First-principles data

With DD-PBE0 on HSE06 geometries, we obtain for a Sb atom occupying a Zn lattice site in wurtzite ZnO [P6_3mc, No. 186] (charge +2, spin 1/2, about C3v symmetry) (remark: this charge is never the stable one) a net spin on all the O atoms of 0.71 electrons, a net spin on all the Sb atoms of 0.23 electrons and a net spin on all the Zn atoms of 0.06 electrons.
With DD-PBE0 on HSE06 geometries, we obtain for a Pt atom occupying a Si lattice site in low quartz (SiO2) (charge +1, spin 1/2, about C2 symmetry) (remark: the ground state is unsure) a net spin on all the O atoms of 0.60 electrons, a net spin on all the Pt atoms of 0.40 electrons and a net spin on all the Si atoms of 0.00 electrons.
With r2SCAN on HSE06 geometries, we obtain for a vacancy on the Zr sublattice in monoclinic ZrO2 [P2_1/c, No. 14] (charge -1, spin 1/2, about C1 symmetry) (remark: the state is in doubt) a net spin on all the O atoms of 1.00 electrons and a net spin on all the Zr atoms of 0.00 electrons.